DFT results

HSE predicts that Mg on Al's site next to Si on Al's site in α-Al2O3 in R-3c (charge +1, spin 1/2, about C1 symmetry, nucleus: Al with 6 O at 1.83 to 2.05 Å, 2.05 Å from the atom with the most spin) has a ²⁷Al CQ of 3.47 MHz, a ηQ of 0.66, a net spin within the atom's Voronoi cell of -0.005 electrons, an atomic s spin population ρs (PAW sphere) of -0.001 electrons, a p contribution to the site's PAW-sphere spin magnetisation of -0.002 electrons and a d-orbital spin population in the atom's PAW sphere of -0.001 electrons. HSE gives the C–C complex (CN–CN) in aluminum nitride (charge -1, spin 1/2, about Cs symmetry, nucleus: Al with 3 N at 1.90 to 1.91 Å and 1 C at 1.91 Å, 3.63 Å from the atom with the most spin, mean of 2 alike) a ²⁷Al CQ of -8.02 MHz, a ηQ of 0.14, a net spin within the atom's Voronoi cell of 0.002 electrons, an atomic s spin population ρs (PAW sphere) of -0.002 electrons, a p contribution to the site's PAW-sphere spin magnetisation of -0.002 electrons and a d-orbital spin population in the atom's PAW sphere of 0.002 electrons.